Calculated properties

Formula & Space group & System & Functional & Remark & Result \\
\hline
AgBe2AlO4 & R-3m, No. 166 & temperature: 300 & Boltzmann equation in r2SCAN & - & mean lattice thermal conductivity at 300 K by the Boltzmann equation in r2SCAN 66.05 W/(m K); lattice thermal conductivity in r2SCAN at 300 K in the worst direction 27.49 W/(m K); ratio of the lattice thermal conductivity in r2SCAN at 300 K in the best direction to that in the worst 3.1; mean width of the phonons, as a share of their frequency, in r2SCAN at 300 K 0.5 %; share of the lattice thermal conductivity that is tunnelling between modes at 300 K by the Boltzmann equation in r2SCAN 0.49 % \\
LiSr(CN2)(OCN) & Cmcm & - & r²SCAN & - & net magnetic moment 0.00 μB/atom \\
MgTi(BO3)2 & R-3, No. 148 & temperature: 300 & r2SCAN+U & - & lattice thermal conductivity along c at 300 K by the Boltzmann equation in r2SCAN+U 10.20 W/(m K) \\
Zn3In2As2Se2S & Imm2, No. 44 & - & r²SCAN & - & electronic permittivity by r2SCAN 8.23 \\
W2ReB2C2 & P6_3mc, No. 186 & - & r²SCAN & - & bulk modulus 382 GPa \\
CaMgAg4 & F-43m & - & r²SCAN & - & resistivity at 300 K of a square wire 8 nm wide in r2SCAN 26.4 μΩ cm \\
Zn2Be3Si5N10 & Pc, No. 7 & - & r2SCAN with the gap of HSE06, with independent particles & - & highest principal long-wave refractive index 2.07; energy of the single oscillator that stands for its dispersion 10.8 eV \\
Mo3C2 & R-3c, No. 167 & - & linear response in r2SCAN & - & electron-phonon coupling λ 1.76 \\
(010)-oriented η-AuSn4 surface & Ccce, No. 68 & - & r²SCAN & - & work function 4.05 eV \\
MgAs4 & P21/c & (010) surface & r²SCAN & - & surface energy 0.62 J/m2 \\
orthorhombic MgSiN2 & Pna21 & (100) surface & r2SCAN+rVV10 & - & ionization energy 4.94 eV \\
Li2MgF4 & R-3m, No. 166 & - & HSE06 & with a line 82% as strong at 206 cm⁻¹ & frequency of the strongest infrared line in HSE06 511 cm⁻¹ \\
Sc4C3 & I-43d, No. 220 & carriers: electrons & PBEsol, with the gap widened to HSE06's & - & electronic permittivity with the gap widened to HSE06's 16.6; static permittivity with the gap widened to HSE06's 57.4 \\
Ta5NbSn2 & P-4m2, No. 115 & spin-orbit: if heavy & Eliashberg theory (on r2SCAN's linear response, with PBEsol's spin-orbit correction) & - & superconducting temperature by isotropic Eliashberg theory 14.1 K; superconducting temperature by anisotropic Eliashberg theory in r2SCAN, with any correction for spin-orbit coupling 14.1 K; electron-phonon coupling λ 1.64; logarithmic mean energy of the phonons that couple in r2SCAN, with any correction for spin-orbit coupling 9.6 meV; Sommerfeld coefficient γ in r2SCAN, with any correction for spin-orbit coupling 56.40 mJ/(mol K²); London penetration depth without defects in r2SCAN, with any correction for spin-orbit coupling 94 nm \\
InGa2P3 & Imm2, No. 44 & temperature: 300 & r2SCAN+rVV10 & - & lattice thermal conductivity along c at 300 K by the Boltzmann equation in r2SCAN 48.27 W/(m K); rise in the lattice thermal conductivity in r2SCAN with dispersion forces at 300 K with one isotope of each element 3.8 % \\
Cu3Nb2O8 & P-1, No. 2 & - & r2SCAN+U & - & volume 11.5 Å³/atom \\
ZnAlBS4 & I-4, No. 82 & - & r²SCAN & - & formation energy -0.89 eV/atom \\
YTiTaO6 & Pna2_1, No. 33 & - & r²SCAN & without LO-TO splitting & highest zone-center phonon frequency 856 cm-1 \\
Zn4SiO6 & I-4, No. 82 & - & HSE06 & - & computed least direct gap 3.67 eV; density 5.01 g/cm³; energy above competing phases 110 meV/atom \\
AgCuO2 & P2_1/c, No. 14 & temperature: 300 & Boltzmann equation in PET-MAD, on a structure that the potential relaxed and DFT didn't & without scattering by electrons & mean lattice thermal conductivity at 300 K by the Boltzmann equation in a learned potential 10.34 W/(m K); lattice thermal conductivity in its best direction at 300 K by the Boltzmann equation in a learned potential 13.27 W/(m K); lattice thermal conductivity in its worst direction at 300 K by the Boltzmann equation in a learned potential 8.20 W/(m K); ratio of the best direction's lattice thermal conductivity to the worst's at 300 K by the Boltzmann equation in a learned potential 1.62; mean lattice thermal conductivity with one isotope of each element at 300 K by the Boltzmann equation in a learned potential 10.51 W/(m K); lattice thermal conductivity along a at 300 K by the Boltzmann equation in a learned potential 11.29 W/(m K) \\
Mg2NiO3 & Immm, No. 71 & temperature: 300, grain: 20 & Boltzmann equation in PET-OMat, on a structure that the potential relaxed and DFT didn't & - & mean lattice thermal conductivity at 300 K by the Boltzmann equation in a learned potential 24.71 W/(m K); lattice thermal conductivity in its best direction at 300 K by the Boltzmann equation in a learned potential 26.56 W/(m K); lattice thermal conductivity in its worst direction at 300 K by the Boltzmann equation in a learned potential 22.58 W/(m K); ratio of the best direction's lattice thermal conductivity to the worst's at 300 K by the Boltzmann equation in a learned potential 1.18; mean lattice thermal conductivity with one isotope of each element at 300 K by the Boltzmann equation in a learned potential 25.76 W/(m K); mean width of the phonons, as a share of their frequency, at 300 K by the Boltzmann equation in a learned potential 1.22 % \\
(10-10)-oriented ordered In0.5Al0.5F3 surface & R-3, No. 148 & - & r²SCAN & - & surface energy 0.97 J/m2 \\
K2CdTiSe4 & I-42m & - & r2SCANh, of the electrons alone, at long wavelengths & - & birefringence 0.326; refractive index 2.253 \\
(101)-oriented Ba2HgTe3 surface & Pnma, No. 62 & - & r²SCAN & - & surface energy 0.34 J/m2 \\